DFT results

An O atom (bonded to 1 C at 1.34 Å and 1 Si at 1.64 Å with an angle of 139°; bonded to the added C; 1.3 Å into the amorphous SiO2 from the interface) at interstitial C (charge -1; spin moment 1 μB; 1.2 Å into the amorphous SiO2 from the interface) in a stack of heterostructure of SiO2 on 4H-SiC with (1-100) substrate orientation was studied in HSE06 ΔSCF (remark: atoms' shifts narrowly missed their lab check; one small model of the interface; the mean of any spin-split line), where its ΔBE (O 1s, same atom, with defect minus without) equals -0.18 eV.
Within LAK on r2SCAN geometries, lead-doped Si3Ge (P-4m2) containing 3.8×10²⁰ cm⁻³ of substitutional Pb_Ge (3.12% of that sublattice) (ordered alloy, periodic array of neutral dopants, at the undoped r2SCAN lattice, no spin-orbit coupling) (remark: not checked against measurements) is found to have a theoretical band gap of the pristine host of 0.928 eV and a theoretical energy gap between the highest occupied and lowest unoccupied bands of the doped cell on the k-point mesh of 0.863 eV.
the gas-phase ligand-exchange reaction NbH2Cl3 + SiH4 → NbH3Cl2 + SiH3Cl was studied in ωB97M-V//ωB97X-D3(BJ) (remark: not checked against measurements), where its ΔH of reaction at 298 K equals 36.4 kJ mol⁻¹, its reaction Gibbs free energy (T = 100 °C, p = 1 bar) equals 33.6 kJ mol⁻¹, its reaction Gibbs free energy (T = 200 °C, p = 1 bar) equals 32.4 kJ mol⁻¹, its reaction Gibbs free energy (T = 300 °C, p = 1 bar) equals 31.2 kJ mol⁻¹ and its reaction Gibbs free energy (T = 400 °C, p = 1 bar) equals 29.9 kJ mol⁻¹.
the cleavage of the Sn–O bond by HF in water for the Sn(OH)3-OSn(OH)3 cluster model of SnO2 (1 further explicit water, etchant at 1 mol/L, an alternative to the lowest path found, a path on which the metal first binds the new group) was studied in ωB97M-V/C-PCM//B3LYP-D4 (remark: this method missed its lab check; the metal has fewer neighbors than in many solids, so may react far more easily than its film; the metal may hold too few waters; ωB97M-V's barriers on metals are below measured ones; forms with a further bridge, which can be much lower, were left out), where its activation free energy at 25 °C (largest rise from the reactants or any earlier minimum) equals 64.7 kJ mol⁻¹.
rock salt ZnO with Co on 16.7% of the cation sites (stress-free, one quasi-random Zn40Co8O48 cell) was studied in r2SCAN+rVV10, where its cell volume normalized per cation site equals 19.20 Å3 and its M_tot per cell (spin only, FM start) equals 24 μB.
The etch step (*Ge)(*GeH)2GeH + F(g) → (*Ge)(*GeH)2Ge• + HF(g) (F• taking H) on Ge(110) with one H on each top Ge atom (1.36 nm² cell) was studied in HSE06-D3(BJ)//r2SCAN+rVV10 with a ωB97M-V cluster correction (remark: not checked against measurements), where its reaction energy from the separated reactants to the separated products equals -2.79 eV, its energy change from the separated reactants to the products as adsorbed, desorption not included equals -2.93 eV and its desorption energy of the volatile product equals 0.14 eV.
An O atom (bonded to 2 In and 2 Zn; 3.77 Å from the defect) at an O vacancy (charge +2; the missing O was bonded to 5 Zn; nearest metals Zn at 2.0 Å, Zn at 2.1 Å, Zn at 2.1 Å, Zn at 2.5 Å and Zn at 2.5 Å) in amorphous In-Zn mixed oxide with a molar In-to-Zn ratio of 1:2 was studied in LAK on r2SCAN geometries (remark: such values missed their lab check; a learned potential made the glass; includes a lasting rearrangement of the glass), where its ¹⁷O quadrupole coupling constant (C_Q) equals -2.50 MHz.
Si3H8/TaSi2(10-12) (Si termination, CH3O precoverage 7.9 nm⁻²) (1.53 nm² cell) was studied in optB88-vdW//rev-vdW-DF2 (remark: the same calculation in rev-vdW-DF2 missed its lab check on clean surfaces; the surface itself rearranges; the layer rearranges into a lower form than its reference; an adsorbed state may be short-lived; it may split as it lands; the layer has a lower arrangement that the search missed; the search may have missed a lower arrangement of the layer; may include a further rebuilding of the surface), where its adsorption energy (negative values indicate binding) equals -0.53 eV.
a bilayer of GaSe-type GaInTe2 (Te-In-Ga-Te from the bottom) on GaSe-type GaInTe2 (Te-Ga-In-Te from the bottom) in AbbA BccB stacking (sites lettered from the bottom, anions in capitals) was studied in optB86b-vdW (remark: not checked against measurements), where its electrostatic potential difference (vacuum above minus vacuum below) equals -35.3 mV, its interlayer shear mode of rigid layers equals 12.2 cm-1, its ω_LBM (rigid layers) equals 20.8 cm-1 and its interlayer electrostatic potential difference (top minus bottom, averaged over each layer's atoms) equals -36.5 mV.
Within DFT-r2SCAN, an O atom (bonded to 2 In and 1 Ga; 2.78 Å from the defect) at an O vacancy with one H 3.2 Å away (charge -1; as H on metal; the missing O was bonded to 3 In and 1 Ga; the metals nearest to the vacant site are Zn at 1.4 Å, In at 1.8 Å, In at 2.3 Å, Ga at 3.0 Å and Ga at 3.5 Å) in underdense amorphous InGaZnO4 of density 5.53 g/cm³ (remark: such values missed their lab check; a learned potential made the glass; metals trap two of the electrons, and in HSE06 such forms are almost never as stable as charge +1; includes a lasting rearrangement of the glass; the sign means little, as η is near 1) is found to have a ¹⁷O quadrupole coupling constant (C_Q) of -4.62 MHz and an electric-field-gradient (EFG) asymmetry η of 0.90.
Within r2SCAN+rVV10//rev-vdW-DF2, the reaction Ru(C2H5)Cp(CO)2* → RuCp(CO)2* + C2H5* on Ru(10-15) precovered with 8.9 O per nm² (1.69 nm² cell) (remark: the same calculation in rev-vdW-DF2 missed its lab check on clean surfaces' barriers; the layer rearranges into a higher form than its reference, and a lower one may exist; the layer has a lower arrangement that the search missed; the program warned about an electronic state; the search may have missed a lower arrangement of the layer) is found to have a reaction barrier measured from the adsorbed reactant of 0.94 eV.
Within RPBE on r2SCAN geometries, solute Ge atoms in Pd2Si (P-62m) (rich limits set by the pure elements or spontaneous vacancies, ignoring other compounds) (remark: the same calculation in r2SCAN missed its lab check; this route is in doubt) is found to have a Q (V_Pd mechanism, equilibrium, Pd-rich, from the most stable site) of 5.33 eV and an equilibrium activation energy for diffusion by the Pd vacancy mechanism, relative to its most stable site (Si-rich limit) of 1.48 eV.